Calculations on Rh2Si [No. 62] with GGA-PBEsol yield a m_spin(Rh) of 0.00 μ_B.
Calculations on B2 YRh with vdW-DF3-opt2 yield a m_spin(Rh) of 0.00 μ_B.
Calculations on Rh2FeSn [I4/mmm] with HSE06+D3 yield a m_spin(Rh) of 0.43 μ_B and a m_spin(Fe) of 3.59 μ_B.
Calculations on B2 HoRh with optB86b-vdW (remark: 4f moments left out) yield a m_spin(Rh) of 0.00 μ_B.
With GGA-PBEsol, we obtain for HfRh [No. 221] a m_spin(Rh) of 0.00 μ_B.
Calculations on Heusler Rh2MnSn [No. 225] with r²SCAN0 yield a m_spin(Rh) of 0.54 μ_B and a m_spin(Mn) of 4.27 μ_B.